First-principles data

## TiWN (I41md)
PBEsol results
density of states within about 0.4 eV of the Fermi level: 0.585 states/eV per atom

## scheelite-type lutetium orthovanadate, (101) surface, 9.0 Å thick film
r²SCAN results
surface energy: 1.1 J/m²